Simulation summary

Formula & Case & Method & Remark & Result \\
\hline
bare cubic TaN(100), distorted & Mo atom (bonded to 6 F, and to N of the surface) of intact adsorbed MoF6, coverage 0.65 per nm² & r2SCAN+rVV10 & the thin slab distorts; the surface is metastable, as it has a lower form; at best metastable, as a reacted form is lower & shortest bond length Mo-F 1.91 Å; longest bond length Mo-F 2.14 Å; bond length Mo-N (to the surface) 2.19 Å; height above the adsorbate-free surface's top heavy atom 1.5 Å \\
amorphous Al₂O₃ with 7.2 OH groups/nm² & Mo atom (in F5Mo; bonded to 5 F, and to O of the surface) of reacted MoF6 (split into F5MoO (with O from the slab, with no bond to the surface) and F (on Al)), adsorbed at an areal density of 0.90/nm² & r2SCAN+rVV10 & one small patch, and a learned potential made the glass; the surface is metastable, as it has a lower form; includes a rearrangement of the slab; other products may be lower & shortest bond length Mo-F 1.84 Å; longest bond length Mo-F 2.11 Å; bond length Mo-O (to the surface) 1.66 Å; height above the adsorbate-free surface's top heavy atom 1.2 Å \\
bare NiSi(010), in the setting Pnma, whose b is the shortest axis & Mo atom (bonded to 6 F) of intact adsorbed MoF6, coverage 0.89 per nm² & r2SCAN+rVV10 & the thin slab distorts; the surface is metastable, as it has a lower form; partly dissociated, with a bond stretched by over 18%; at best metastable, as a reacted form is lower & shortest bond length Mo-F 1.86 Å; longest bond length Mo-F 2.24 Å; height above the adsorbate-free surface's top heavy atom 3.0 Å \\
hydroxylated monoclinic HfO₂(-111) surface (2.3 terminal OH/nm², 2.3 bridging OH/nm²) & Mo atom (in F5Mo; bonded to 5 F, and to 2 O of the surface) of the adsorbed product of the step O-H* + MoF6 → O-MoF5* + HF, adsorbed at an areal density of 0.76/nm² & r2SCAN+rVV10 & the product may have lower forms & shortest bond length Mo-F 1.84 Å; longest bond length Mo-F 2.16 Å; shortest bond length Mo-O (to the surface) 1.67 Å; longest bond length Mo-O (to the surface) 2.03 Å; height above the adsorbate-free surface's top heavy atom 0.9 Å \\